Computed values

- ordered Hf<sub>0.5</sub>Zr<sub>0.5</sub>O<sub>2</sub> (Pc), complex of a Ti-for-Hf substitution and a La-for-Zr substitution (Ti<sub>Hf</sub>–La<sub>Zr</sub>), polar orthorhombic phase, Hf and Zr in alternate (001) planes, charge 0, spin 1/2, about C1 symmetry, nucleus: Hf with 7 O at 2.01 to 2.32 Å, 2.14 Å from the atom with the most spin: r²SCAN on HSE06 geometries (remark: a lower, rearranged state exists; the isotropic part lacks core polarization) isotropic ¹⁷⁷Hf hyperfine coupling a -5.56 MHz, axial ¹⁷⁷Hf hyperfine coupling b (A∥ = a + 2b) 2.20 MHz
- monoclinic HfO2 (P21/c), Sc on Hf's site next to Zr on Hf's site, charge +1, spin 1, about C1 symmetry, nucleus: Hf with 7 O at 2.04 to 2.24 Å, 2.16 Å from the atom with the most spin: PBEsol on HSE06 geometries (remark: the isotropic part lacks core polarization) isotropic ¹⁷⁷Hf hyperfine coupling a -7.07 MHz, axial ¹⁷⁷Hf hyperfine coupling b (A∥ = a + 2b) -0.20 MHz
- zircon-type hafnium(IV) silicate, Mn-for-Hf substitution (Mn<sub>Hf</sub>), charge +2, spin 5/2, about Cs symmetry, nucleus: Hf with 8 O at 2.07 to 2.34 Å, 3.37 Å from the atom with the most spin: PBEsol on HSE06 geometries (remark: hardly checked against measurements for such a metal; the isotropic part lacks core polarization) isotropic ¹⁷⁷Hf hyperfine coupling a 2.06 MHz, axial ¹⁷⁷Hf hyperfine coupling b (A∥ = a + 2b) 0.27 MHz
- wurtzite AlN (P63mc), Hf on Al's site next to Y on Al's site, charge -1, spin 1, about Cs symmetry, nucleus: Hf with 5 N at 2.08 to 2.85 Å, part of the defect and with the most spin: HSE06 (remark: hardly checked against measurements for such a metal; the orbital term is left out, and may be large; the isotropic part lacks core polarization) isotropic ¹⁷⁷Hf hyperfine coupling a 63.7 MHz, axial ¹⁷⁷Hf hyperfine coupling b (A∥ = a + 2b) -7.60 MHz